Ti2N in No. 136, vacancy-mediated migration of cobalt, substituting for Ti, as a complex with a vacant Ti site; r²SCAN; μ(Co) in the lowest-energy state 1.22 μB; relaxation volume in the lowest-energy state -7.6 Å^3; shortest Co–N interatomic distance in the most stable configuration 1.98 angstrom
Os in No. 194, vacancy-mediated migration of cobalt, substituting for Os, as a complex with a vacant Os site; RPBE on r²SCAN geometries; local magnetic moment on Co in the transition state 0.0 μB
NiSi in No. 62, vacancy-mediated migration of cobalt, Ni-substitutional, in a pair with V_Ni, axes chosen so that c > a > b; RPBE on r²SCAN geometries; local magnetic moment on Co in the transition state 0.25 μB
Ta2C in No. 164, vacancy-mediated migration of cobalt, substituting for Ta, as a complex with a vacant Ta site; r²SCAN; μ(Co) in the lowest-energy state 1.33 μB; relaxation volume in the lowest-energy state -6.4 Å^3; shortest Co–C interatomic distance in the most stable configuration 2.04 angstrom
W in Im-3m, Co on W's site at the coherent twin boundary on (112); r²SCAN; μ(Co) at the nearest site to the fault plane 1.83 μB; magnetic moment of Co far from the fault 1.90 μB
Ti in No. 194, point defect Co_Ti; RPBE on r²SCAN geometries; μ(Co) 0.96 μB
Al3Sc in Pm-3m, Co on Sc's site at the coherent twin boundary on (111); r²SCAN; μ(Co) at the nearest site to the fault plane 1.22 μB; magnetic moment of Co far from the fault 0.45 μB
Ti2AlN in P63/mmc, Co migration by the interstitial mechanism; r²SCAN; local magnetic moment on Co in the transition state 0.69 μB; transition-state relaxation volume 8.5 Å^3; minimum Co-Al distance at the transition state 2.16 angstrom; minimum Co-Ti distance at the transition state 2.42 angstrom
Ti3SiC2 in P63/mmc, Co on Si's site; optB86b-vdW on r²SCAN geometries; μ(Co) 0.0 μB
Nb2N in P-31m, Co migration by the vacancy mechanism, on Nb's site, paired with a vacancy of Nb; RPBE on r²SCAN geometries; μ(Co) in the lowest-energy state 1.07 μB
TiRu in No. 221, point defect Co_Ru; PBEsol on r²SCAN geometries; μ(Co) 0.36 μB
V2N in No. 162, vacancy-mediated migration of cobalt, substituting for V, as a complex with a vacant V site; optB86b-vdW on r²SCAN geometries; μ(Co) in the lowest-energy state 0.0 μB